Computed values

Task: estimate the r²SCAN result for InAlTeO6 (P-31c) (at 600 K).
Answer: lattice thermal conductivity along the a axis within a single 100 nm grain 5.3 W/(m K), single-grain lattice thermal conductivity κl (b axis, 100 nm grain) 5.3 W/(m K) and lattice thermal conductivity κL of an individual 100 nm crystallite along the c axis 4.7 W/(m K)

Q: What does r²SCAN give for Ca2Zr3O8 (C2/m) (at 600 K)?
A: The lattice thermal conductivity along the a axis within a single 100 nm grain is 1.9 W/(m K), the single-grain lattice thermal conductivity κl (b axis, 100 nm grain) is 2.9 W/(m K) and the lattice thermal conductivity κL of an individual 100 nm crystallite along the c axis is 3.0 W/(m K).

Q: What does r²SCAN give for MgHfNi2Bi2 (I-42d, #122) (at 300 K)?
A: The lattice thermal conductivity along the a axis within a single 100 nm grain is 4.4 W/(m K), the single-grain lattice thermal conductivity κl (b axis, 100 nm grain) is 4.4 W/(m K) and the lattice thermal conductivity κL of an individual 100 nm crystallite along the c axis is 3.7 W/(m K).

Q: What does r²SCAN+rVV10 give for CoGeTe3 (R-3, #148) (at 300 K)?
A: The lattice thermal conductivity along the a axis within a single 100 nm grain is 6.4 W/(m K), the single-grain lattice thermal conductivity κl (b axis, 100 nm grain) is 6.4 W/(m K) and the lattice thermal conductivity κL of an individual 100 nm crystallite along the c axis is 0.61 W/(m K).

Task: estimate the r²SCAN result for ErBi2O4Br (P4/mmm, #123) (at 300 K).
Answer: lattice thermal conductivity along the a axis within a single 100 nm grain 6.6 W/(m K), single-grain lattice thermal conductivity κl (b axis, 100 nm grain) 6.6 W/(m K) and lattice thermal conductivity κL of an individual 100 nm crystallite along the c axis 0.84 W/(m K)

Task: estimate the r²SCAN+rVV10 result for wurtzite GaSb (P6_3mc, #186) (at 600 K).
Answer: lattice thermal conductivity along the a axis within a single 100 nm grain 6.1 W/(m K), single-grain lattice thermal conductivity κl (b axis, 100 nm grain) 6.1 W/(m K) and lattice thermal conductivity κL of an individual 100 nm crystallite along the c axis 5.2 W/(m K)

Q: What does r²SCAN give for RbTi2(PO4)3 (R-3c, #167) (at 300 K)?
A: The lattice thermal conductivity along the a axis within a single 100 nm grain is 1.8 W/(m K), the single-grain lattice thermal conductivity κl (b axis, 100 nm grain) is 1.8 W/(m K) and the lattice thermal conductivity κL of an individual 100 nm crystallite along the c axis is 2.3 W/(m K).

Q: What does r²SCAN+U give for CaMg14CoO16 (P4/mmm, #123) (at 300 K)?
A: The lattice thermal conductivity along the a axis within a single 100 nm grain is 9.4 W/(m K), the single-grain lattice thermal conductivity κl (b axis, 100 nm grain) is 9.4 W/(m K) and the lattice thermal conductivity κL of an individual 100 nm crystallite along the c axis is 11 W/(m K).